Formula, Space group, Case, Method, Remark, Result
Ra2PbTeO6, "Fm-3m, no. 225", -, HSE06, -, calculated smallest direct gap 4.153 eV; hole mass (harmonic mean over directions) 0.568 m_e
zinc blende ZnS, "F-43m, no. 216", "Ag_Zn, site fraction 1/27", PBEsol+D3(BJ), doubtful: it includes the strain energy of another functional's geometry, substitution energy 2.46 eV
TaOCl2Br, C2/m, "Te substituting for Cl (2-fold site), 1 in 12", MACE-MPA-0+D3(BJ) (machine-learned potential), -, substitution energy 2.55 eV
ordered ZrSi0.5Ge0.5O4, "I-4m2, no. 119", -, r2SCAN, -, bulk modulus 219 GPa
SrZnC2O6, "R-3, no. 148", "S_O, 2.38% S substitution", r2SCAN, doubtful: the cell isn't fully relaxed, calculated widest gap near the Fermi level 4.138 eV; calculated gap between filled and empty levels 4.138 eV
IrSn, P-3m1, "Ti substituting for Sn, 1 in 18", PET-OMat-S (machine-learned potential), -, substitution energy -0.37 eV
FeIr2Pd, "R3m, no. 160", "(11-20) slab, d_slab = 4.0 Å", HISS, -, net moment 0.98 μB/atom
PbSb2O6, P-31m, -, r2SCAN-L, -, energy of formation -1.54 eV/atom